Computed values

| formula | space group | case | method | remark | result |
|---|---|---|---|---|---|
| ordered Ga0.5Al0.5As | P3m1 | neutral Al vacancy (VAl) (site 2 of 3), 36 atoms per supercell | optB88-vdW | doubtful | theoretical largest eigenvalue gap in the neighborhood of the Fermi level 0.372 eV |
| RhPt2(101) slab | I4_1/amd | t_film = 7.6 Å | r2SCAN | - | vacuum work function 5.43 eV |